DFT results

Cu2CdGeTeSe3 (Cm) was studied in r2SCAN+rVV10, where its electric field gradient V_zz at Ge equals -1.43 ×10²¹ V/m², its asymmetry parameter of the electric field gradient at Ge equals 0.38, its abs(C_Q) for Ge equals 6.77 MHz, its highest nuclear quadrupole resonance frequency of germanium equals 1.12 MHz, its electric field gradient V_zz at Te equals 44.7 ×10²¹ V/m² and its asymmetry parameter of the electric field gradient at Te equals 0.36.
Within DFT (r2SCAN), CoAl2 (Fd-3m, no. 227) is found to have an electric field gradient V_zz at Co of 1.14 ×10²¹ V/m², an asymmetry parameter of the electric field gradient at Co of 0.00, an abs(C_Q) for Co of 11.6 MHz and a highest nuclear quadrupole resonance frequency of cobalt of 2.49 MHz.
Within DFT (r2SCAN), Sc2Zn5Al (Amm2, no. 38) is found to have an electric field gradient V_zz at Al of 2.00 ×10²¹ V/m², an asymmetry parameter of the electric field gradient at Al of 0.45, an abs(C_Q) for Al of 7.08 MHz and a highest nuclear quadrupole resonance frequency of aluminum of 2.05 MHz.
CaMg2VF8 (Cmmm, no. 65) was studied in r2SCAN+U, where its electric field gradient V_zz at Ca equals 1.51 ×10²¹ V/m², its asymmetry parameter of the electric field gradient at Ca equals 0.08, its abs(C_Q) for Ca equals 1.49 MHz, its highest nuclear quadrupole resonance frequency of calcium equals 0.319 MHz, its electric field gradient V_zz at Mg equals 1.26 ×10²¹ V/m² and its asymmetry parameter of the electric field gradient at Mg equals 0.45.
Within DFT (r2SCAN), SrPd2Zn2 (I4/mmm, no. 139) is found to have an electric field gradient V_zz at Sr of 1.35 ×10²¹ V/m², an asymmetry parameter of the electric field gradient at Sr of 0.00, an abs(C_Q) for Sr of 9.97 MHz and a highest nuclear quadrupole resonance frequency of strontium of 1.66 MHz.
MgZrCr (P4/nmm, no. 129) was studied in DFT (r2SCAN), where its electric field gradient V_zz at Mg equals -1.10 ×10²¹ V/m², its asymmetry parameter of the electric field gradient at Mg equals 0.00, its abs(C_Q) for Mg equals 5.31 MHz, its highest nuclear quadrupole resonance frequency of magnesium equals 1.59 MHz, its electric field gradient V_zz at Zr equals -3.23 ×10²¹ V/m² and its asymmetry parameter of the electric field gradient at Zr equals 0.00.
Within r2SCAN+U+rVV10, Ba2NiBr6 (P21/c) is found to have an electric field gradient V_zz at Ba of 3.29 ×10²¹ V/m², an asymmetry parameter of the electric field gradient at Ba of 0.88, an abs(C_Q) for Ba of 18.8 MHz, a highest nuclear quadrupole resonance frequency of barium of 10.5 MHz, an electric field gradient V_zz at Ni of 2.71 ×10²¹ V/m² and an asymmetry parameter of the electric field gradient at Ni of 0.79.
La2CoNi2 (Immm, no. 71) was studied in DFT (r2SCAN), where its electric field gradient V_zz at La equals 9.34 ×10²¹ V/m², its asymmetry parameter of the electric field gradient at La equals 0.60, its abs(C_Q) for La equals 46.5 MHz, its highest nuclear quadrupole resonance frequency of lanthanum equals 9.59 MHz, its electric field gradient V_zz at Co equals -1.51 ×10²¹ V/m² and its asymmetry parameter of the electric field gradient at Co equals 0.44.
ordered Cs0.5Rb0.5YbP (P4mm, no. 99) was studied in r2SCAN+rVV10, where its electric field gradient V_zz at Cs equals -3.08 ×10²¹ V/m², its asymmetry parameter of the electric field gradient at Cs equals 0.00, its abs(C_Q) for Cs equals 0.256 MHz, its highest nuclear quadrupole resonance frequency of cesium equals 0.055 MHz, its electric field gradient V_zz at Rb equals -2.02 ×10²¹ V/m² and its asymmetry parameter of the electric field gradient at Rb equals 0.00.
Within r2SCAN+rVV10, Ca2Bi (P4/nmm, no. 129) is found to have an electric field gradient V_zz at Bi of 3.54 ×10²¹ V/m², an asymmetry parameter of the electric field gradient at Bi of 0.00, an abs(C_Q) for Bi of 36.1 MHz and a highest nuclear quadrupole resonance frequency of bismuth of 6.01 MHz.
SrLa4Si3O13 (P63) was studied in DFT (r2SCAN), where its electric field gradient V_zz at Sr equals -6.76 ×10²¹ V/m², its asymmetry parameter of the electric field gradient at Sr equals 0.00, its abs(C_Q) for Sr equals 49.8 MHz, its highest nuclear quadrupole resonance frequency of strontium equals 8.31 MHz, its electric field gradient V_zz at Si equals 0.91 ×10²¹ V/m² and its asymmetry parameter of the electric field gradient at Si equals 0.97.
Mn23B2C4 (Imm2, no. 44) was studied in DFT (r2SCAN), where its electric field gradient V_zz at B equals 0.45 ×10²¹ V/m², its asymmetry parameter of the electric field gradient at B equals 0.25, its abs(C_Q) for B equals 0.443 MHz and its highest nuclear quadrupole resonance frequency of boron equals 0.224 MHz.